amorphous InGaZnO4, O atom (bonded to 3 Ga; 3.67 Å from the defect) at an O vacancy holding one H (charge +1; as H on metal; the missing O was bonded to 1 In and 2 Ga; nearest metals Ga at 1.9 Å, Ga at 2.1 Å, In at 2.3 Å, Zn at 2.8 Å and Zn at 3.1 Å) by HSE06 on r2SCAN geometries (remark: such values missed their lab check; a learned potential made the glass; includes a lasting rearrangement of the glass) → quadrupole coupling C_Q of ¹⁷O 5.34 MHz
a-In–Ga–Zn–O with cation ratio In:Ga:Zn = 1:4:1, O atom (bonded to 1 In and 2 Ga; 3.75 Å from the defect) at an O vacancy (charge +2; the missing O was bonded to 1 In and 2 Ga; nearest metals Ga at 1.7 Å, Ga at 2.1 Å, In at 2.8 Å, Zn at 3.0 Å and Ga at 3.4 Å) by HSE06 on r2SCAN geometries (remark: such values missed their lab check; a learned potential made the glass) → quadrupole coupling C_Q of ¹⁷O 5.50 MHz
amorphous Ga-Zn oxide (Ga:Zn = 2:1), O atom (bonded to 1 Ga and 2 Zn; 3.01 Å from the defect) at an O vacancy (charge 0; the missing O was bonded to 3 Ga; nearest metals Ga at 1.4 Å, Ga at 1.6 Å, Ga at 2.3 Å, Zn at 3.2 Å and Ga at 3.3 Å) by LAK on r2SCAN geometries (remark: such values missed their lab check; a learned potential made the glass) → quadrupole coupling C_Q of ¹⁷O -4.33 MHz
a-In–Ga–Zn–O with cation ratio In:Ga:Zn = 4:1:1, O atom (bonded to 1 In, 1 Ga and 1 Zn at 1.80 to 2.13 Å), quenched structure 1, no defects by HSE06 on r2SCAN geometries (remark: such values missed their lab check; a learned potential made the glass) → quadrupole coupling C_Q of ¹⁷O 4.88 MHz